According to SG4, MgGeSbAs (space group I212121) (3 + 3 superlattice) has an orientationally averaged effective hole mass (harmonic average) of 0.090 m0.
At the HSE06 level, AgBa2IrS4 (space group No. 38) (2 + 2 superlattice) shows a heat of formation of -1.18 eV atom⁻¹.
At the HSE06 level, MgPb2SnSe4 (space group C2/m) shows a theoretical band-gap energy of 0.74 eV.
At the r2SCAN level, LaN2V (space group No. 123) shows a theoretical band-gap energy of 0.00 eV.
According to PBEsol, BiCs2PdSb (space group No. 38) (1 + 1 superlattice) has an effective mass of electrons of 0.25 m0.
At the PBEsol level, Al2Be8CoIr (space group No. 115) (2 + 2 superlattice) shows a heat of formation of -0.47 eV atom⁻¹.
At the r2SCAN+rVV10 level, a 2D sheet of PbSe2Sn (two layers, turned 180°, Pb over Se) shows a lattice parameter along the a axis of 4.045 Å, a mean nearest-neighbour distance of 2.785 Å, a distance between the outermost atomic planes of 14.62 Å and a center-to-center interlayer distance of 9.101 Å.
In the lab, Ag (fcc, Fm-3m) shows a bulk modulus of 100 GPa. At the LDA level, hcp Ag (space group P63/mmc) shows a bulk modulus B_0 of 131 GPa.
According to SevenNet-0 (machine-learned potential), TaNbFe (space group Fmmm) has a heat of formation of -0.22 eV atom⁻¹.
According to PET-OMAD-S (machine-learned potential), LiCuGeSe3 (space group P1) (2 + 2 superlattice) has a heat of formation of -0.49 eV atom⁻¹.
At the r2SCAN level, InNb6Sn (space group No. 200) (1 + 1 superlattice) shows a mass density of 8.805 g/cm3, a mean nearest-neighbour distance of 2.712 Å, a lattice parameter along the a axis of 5.303 Å, an avg. distance from Sn to its 12 NNs of 2.959 Å and an avg. distance from In to its 12 NNs of 2.970 Å.
According to MS0, ordered Si0.5Ge0.5O2 (space group No. 82) (1 + 1 superlattice) has an effective mass of electrons of 0.54 m0.
According to r2SCAN, Al6FeLa2Ru (space group No. 123) (1 + 1 superlattice) has an atomic volume of 20.0 Å³ per atom.
According to HSE06, Cd2SeS (space group P3m1) (2 + 2 superlattice) has a theoretical band-gap energy of 1.70 eV.
At the LDA level, AlCr5GaMo (space group No. 115) (2 + 2 superlattice) shows a theoretical band-gap energy of 0.00 eV.
According to vdW-DF-cx, ω-Ta (space group P6/mmm) has an average DOS within approximately ±0.4 eV of the Fermi level of 1.034 states/eV per atom.